DFT results

H-capped Si(111) (every first-layer Si bearing a single H), ordered monolayer of the alkene C8H8 (Si-H* + R-CH=CH2 → Si-CH2CH2R*, R = phenyl), 3.13 molecules per nm², 2 per cell; optB88-vdW on rev-vdW-DF2 geometries (remark: this kind of calculation missed its lab check; such changes were mostly too negative); coating-induced vacuum level shift without band bending: -0.42 eV
clean copper (111) surface, ordered monolayer of the sulfonic acid C4H10O3S (R-SO3H → RSO3* + ½ H2, R = butyl), 5.21 molecules per nm², 2 per cell; BEEF-vdW on rev-vdW-DF2 geometries (remark: this kind of calculation missed its lab check; such changes were mostly too negative); work function shift relative to the uncoated surface: -0.34 eV